Simulation summary

compound  symmetry  theory  unit-cell edge length a [angstrom]  b-axis lattice constant [angstrom]  c-axis length [angstrom]
H2InAsO5  P-1  r²SCAN  5.524  5.707  6.716